## an interstitial O2 molecule in amorphous InGaZnO4, at a site beside a void where it rests at charge 0 as a triplet O2 molecule, with O bonded to Zn at 2.47 Å, and O bonded to In at 2.52 Å, In at 2.59 Å
HISS results
remark: a learned potential made the glass; not checked against measurements, and a related check on crystals missed; one site in one model
(0/2−) defect level below the bottom of the conduction band: 1.26 eV
(0/1−) defect level below the bottom of the conduction band: 1.35 eV
(1−/2−) defect level below the bottom of the conduction band: 1.16 eV